DLPNO-CCSD(T)/CBS//B3LYP-D4 plus ωB97M-V/SMD solvation with no outer waters predicts that the reaction [Hg(H$_2$O)$_6$]²⁺ + SO$_4$²⁻ ⇌ [Hg(SO$_4$)(H$_2$O)$_5$] + H$_2$O in aqueous solution (ligand, in any protonation state: sulfate) (remark: the same calculation in ωB97M-V/SMD missed its lab check; the method's mean absolute error on like measurements is 9.5 log units) has a log K for binding at 25 °C of 12.2.